First-principles data

## HfO2(001) (monoclinic, hydroxylated, bridging OH at 7.6 nm⁻²), surface Hf atom (bonded to 6 O; 1.6 Å below the adsorbate-free surface's top heavy atom) beside the adsorbed product of the step O-H* + (O)2Hf(NMe2)2* → (O)3Hf(NMe2)* + HNMe2 (earlier: Hf(NMe2)4 binds at O-H and loses NMe2 as HNMe2, then the grafted group loses NMe2 as HNMe2 to another O-H), areal coverage of 0.95 per square nanometer
r2SCAN ΔSCF on r2SCAN+rVV10 geometries results
remark: its lab check passed, but had no case like this; its calibration, in a metal, may not carry over; the product may have lower forms; less sure for a transition metal in a compound
core-level Hf 4f7/2 binding energy (from the vacuum level of the adsorbate-free surface, calibrated to one measured line): 21.40 eV